DFT results

## antipolar orthorhombic (Pbca) ZrO2 with La on 12.5% of the cation sites and compensating vacancies on 3.12% of the O sites, with the dopants filling adjacent cation planes in turn, normal to the polar phase's b axis, unstrained Zr28La4O62 supercell
DFT (PBEsol) results
remark: not checked against measurements
energy referenced to the polar Pca21 structure: -5.8 meV per formula unit

## antipolar o-HfO2 (Pbca) with 6.25% Al cation substitution compensated by 1.56% vacancies on the O sublattice, fully relaxed Hf30Al2O63 supercell, one special quasi-random structure
r2SCAN+rVV10 results
remark: not checked against measurements
energy referenced to the polar Pca21 structure: -3.5 meV per formula unit

## N-doped monoclinic Hf0.5Zr0.5O2 (P21/c) with N on 6.25% of anion sites and charge-compensating vacancies on 3.12% of O sites, fully relaxed Hf16Zr16O58N4 supercell, one special quasi-random structure
r2SCAN meta-GGA results
remark: not checked against measurements
energy referenced to the polar Pca21 structure: -59.7 meV per formula unit

## Pbcn-phase HfO2 supercell with 6.25 Al and 3.12 Ti substituents per 100 cation sites and 1.56 charge-compensating vacancies per 100 O sites, fully relaxed Hf29Al2TiO63 supercell, one special quasi-random structure
DFT (PBEsol) results
remark: not checked against measurements
energy referenced to the polar Pca21 structure: 44.1 meV per formula unit

## tetragonal (P42/nmc) HfO2 doped with 18.8 at.% Ce (cation basis), fully relaxed Hf26Ce6O64 supercell, one special quasi-random structure
DFT-LDA results
remark: the same calculation in r2SCAN+rVV10 missed its lab check; the tetragonal cell is distorted, and is tetragonal only on average
energy referenced to the polar Pca21 structure: 6.3 meV per formula unit

## monoclinic (P21/c) ZrO2 with Si on 6.25% of the cation sites, with the dopants filling adjacent cation planes in turn, normal to the polar phase's b axis, stress-free, Zr30Si2O64 cell
DFT-LDA results
remark: not checked against measurements; the monoclinic phase is strongly distorted
energy referenced to the polar Pca21 structure: -44.9 meV per formula unit

## non-polar orthorhombic (Pbcn) HfO2 with Y on 6.25% of the cation sites, compensating vacancies on 1.56% of the O sites and uncompensated vacancies on 3.12% of the O sites, fully relaxed Hf30Y2O61 supercell, one special quasi-random structure
r2SCAN meta-GGA results
remark: not checked against measurements; an electronic state is unsure
energy referenced to the polar Pca21 structure: 53.1 meV per formula unit

## antipolar orthorhombic Pbca ZrO2 with cation fractions of 12.5% lanthanum and 12.5% niobium, fully relaxed Zr24La4Nb4O64 supercell, one special quasi-random structure
HSE06 on r2SCAN+rVV10 geometries results
remark: not checked against measurements; the polar phase is strongly distorted
energy referenced to the polar Pca21 structure: 25.2 meV per formula unit

## tetragonal (P42/nmc) ZrO2 doped with 6.25 at.% Ge (cation basis), fully relaxed Zr30Ge2O64 supercell, one special quasi-random structure
r2SCAN+rVV10 results
remark: this method missed its lab check
energy referenced to the polar Pca21 structure: -19.9 meV per formula unit

## monoclinic (P21/c) HfO2 with Si on 3.12% of the cation sites and uncompensated vacancies on 1.56% of the O sites, stress-free, one quasi-random Hf31SiO63 cell
DFT-LDA results
remark: not checked against measurements
energy referenced to the polar Pca21 structure: -39.5 meV per formula unit

## manganese-doped HfO2, monoclinic P21/c polymorph, 9.38% cation-site substitution, 4.69% of O sites vacant as compensation, fully relaxed Hf29Mn3O61 supercell, one special quasi-random structure
DFT (PBEsol) results
remark: not checked against measurements; the polar phase is strongly distorted
energy referenced to the polar Pca21 structure: -44.3 meV per formula unit

## monoclinic (P21/c) Hf0.5Zr0.5O2 with Mn on 9.38% of the cation sites and compensating vacancies on 4.69% of the O sites, stress-free, one quasi-random Zr15Hf14Mn3O61 cell
DFT (PBEsol) results
remark: not checked against measurements
energy referenced to the polar Pca21 structure: -45.4 meV per formula unit

## non-polar orthorhombic (Pbcn) HfO2 with Sn on 3.12% of the cation sites and uncompensated vacancies on 3.12% of the O sites, stress-free, one quasi-random Hf31SnO62 cell
HSE06 on r2SCAN+rVV10 geometries results
remark: not checked against measurements
energy referenced to the polar Pca21 structure: -0.8 meV per formula unit

## monoclinic (P21/c) HfO2 with Nd on 18.8% of the cation sites and compensating vacancies on 4.69% of the O sites, stress-free, one quasi-random Hf26Nd6O61 cell
DFT-LDA results
remark: not checked against measurements; the polar phase is strongly distorted
energy referenced to the polar Pca21 structure: 11.4 meV per formula unit

## Pbca-phase ZrO2:Sc (Sc on 6.25% of cation sites) with compensating vacancies on 1.56% and further uncompensated vacancies on 1.56% of O sites, fully relaxed Zr30Sc2O62 supercell, one special quasi-random structure
DFT (PBEsol) results
remark: not checked against measurements
energy referenced to the polar Pca21 structure: -7.4 meV per formula unit

## tetragonal (P42/nmc) ZrO2 with La on 12.5% of the cation sites and F on 6.25% of the anion sites, stress-free, one quasi-random Zr28La4O60F4 cell
r2SCAN+rVV10 results
remark: this method missed its lab check; the tetragonal cell is distorted, and is tetragonal only on average
energy referenced to the polar Pca21 structure: 7.6 meV per formula unit